DFT results

formula & symmetry & case & functional & remark & result \\
\hline
D019 WIr₃ & P6₃/mmc & point defect Ti_{Ir}, 1-in-18 replacement & vdW-DF3-opt1 & - & density of states N(E) averaged over approximately EF ± 0.4 eV 0.660 states/eV per atom \\
orthorhombic SrCuO₂ & - & point defect Re_{Cu}, 1-in-8 replacement & HSE06 & doubtful: the cells may be in different spin or electronic states, so their differences needn't come from the stated change & ΔE_sub -2.63 eV \\
In3B2P2As3 & Cm & - & N12 & - & density of states N(E) averaged over approximately EF ± 0.4 eV 0.058 states/eV per atom \\
HfAuAl & P6̄m2 & point defect Au_{Hf}⁰, relative to the pure elements, supercell of 36 atoms & r2SCAN & - & formation energy 1.54 eV \\
IrCoGa2 & P4/mmm & Rh substituting for Co, 1 in 8 & PBEsol & - & cell parameter a 2.956 Å; lattice parameter c 5.845 Å; avg. dopant–NN distance (8 neighbors) 2.538 Å; volume change per atom 1.054 % \\
InGa₄Al₂P₇ & R3m & point defect V_{P}⁰ (site 1 of 7), simulation box of 42 atoms & r2SCAN+D4 & doubtful & cell spin magnetic moment 1 μB \\
Y5HfN6 & C2/m & (010) surface, 10.1 Å film & PBEsol & - & workfunction 2.57 eV \\
PtCu2 & - & (001) film, about 11 Å thick, with Ag for the outermost Cu & MS1 & doubtful & density of states N(E) averaged over approximately EF ± 0.2 eV 0.474 states/eV per atom \\
Ga₂B₅N₆As & Cm & point defect Cd_{Ga} (3-fold site), 1-in-6 replacement & HSE06 & doubtful & ΔE_sub 2.89 eV \\
Ga₃P₂As & Cc & (010) facet, t_film = 17.5 Å & HSE06 & - & E_vac − E_CBM 3.94 eV \\
Co₄Cu₃ & R3̄m & (112̄0) facet, t_film = 6.2 Å & r2SCAN & - & surface energy 2.24 J/m2 \\
In₃Ga₂AlN₆ & R3 & - & AM05 & doubtful: it includes the strain energy of another functional's geometry & heat of formation -0.43 eV per atom \\
ZrTi₄Co & P4/mmm & - & PBEsol & without LO-TO splitting & highest Γ-point phonon frequency 304 cm^-1 \\
W₂Co₂Cu₃Ni & Fmmm & - & PBEsol & - & cell volume per atom 12.0 A^3/atom \\
Co2Si & Pnma & - & OFR2 & - & density of states N(E) averaged over approximately EF ± 0.4 eV 0.809 states/eV per atom; electron spin polarization in an energy window around EF -10.97 %; maximum local spin moment 0.720 μB \\
Mg₂Zn₂Al & P4/mbm & (100) facet, t_film = 13.2 Å & HSEsol & - & workfunction 3.77 eV \\